Computed values

According to DFT-LDA, LiO4I (I41/a) has a mean electron effective mass of 0.45 m_e.
According to WC, YGaO3 (R-3c) has a mean electron effective mass of 0.52 m_e.
According to DFT (r2SCAN), Cd2InGa3S8 (C2) has a mean electron effective mass of 0.24 m_e.
At the DFT (PBEsol) level, Cs7KF8 (Fm-3m) shows a mean electron effective mass of 0.41 m_e.
According to rev-vdW-DF2, HfZrSn2S8 (Pm) has a mean electron effective mass of 0.72 m_e.
At the DFT (PBE) level, Y4Hf3ZrO14 (R-3m) shows a mean electron effective mass of 0.68 m_e.
According to DFT (r2SCAN), MgScGaO4 (R3m) has a mean electron effective mass of 0.44 m_e.
According to revPBE+D3(BJ), Cs2PbSnIBr5 (Pmmm) has a mean electron effective mass of 0.16 m_e.
According to DFT (PBE), CdMgZn2O4 (Amm2) has a mean electron effective mass of 0.19 m_e.
According to PBE+D3(BJ), a sheet of 3R-GaSe (3 layers thick) has a mean electron effective mass of 0.13 m_e.
According to DFT (r2SCAN), SnSiO4 (C2) has a mean electron effective mass of 0.63 m_e.
At the DFT (PBE) level, KBiO3 (R-3) shows a mean electron effective mass of 0.48 m_e.
At the rVV10 level, a sheet of 2H-WTe2 (P63/mmc) (layer count 1) shows a mean electron effective mass of 0.32 m_e.
According to GLLB-SC, Zn6SeSTe4 (C222) has a mean electron effective mass of 0.11 m_e.
According to DFT (PBEsol), CdMg2ZnTe4 (Pm) has a mean electron effective mass of 0.13 m_e.
At the DFT-LDA level, B2Al2AsPSb2 (R3m) shows a mean electron effective mass of 0.31 m_e.
According to DFT (PBE), Sb4Se3Te3 (C2/m) (remark: doubtful: the gap is so narrow that the bands may be inverted) has a mean electron effective mass of 0.11 m_e.
According to PBE+D3(BJ), a sheet of InGaSeTe (R3m) (2 layers thick) has a mean electron effective mass of 0.12 m_e.
According to DFT-LDA, Mg4SnSiO8 (F-43m) has a mean electron effective mass of 0.34 m_e.
According to DFT (PBEsol), Na2SbPN4 (I-4) has a mean electron effective mass of 0.40 m_e.
At the DFT (r2SCAN) level, Te2MoO9 (P-3m1) shows a mean electron effective mass of 0.25 m_e.
At the r2SCAN+D3(BJ) level, BiSb5Te9 (Cm) shows a mean electron effective mass of 0.12 m_e.
At the DFT (r2SCAN) level, Ba2SrZr2SnO9 (Cmmm) shows a mean electron effective mass of 0.92 m_e.
At the DFT (PBEsol) level, LuInTa2O8 (P2) shows a mean electron effective mass of 1.93 m_e.